Simulation summary

stishovite (silicon(IV) oxide) (P4_2/mnm) | PBEsol+D3(BJ) | energy relative to the Ama2 phase: -17.98 meV atom⁻¹
B2 W0.5Mo0.5 | DFT-LDA (remark: doubtful: it includes the strain energy of another functional's geometry) | energy relative to the Ama2 phase: -104.4 meV atom⁻¹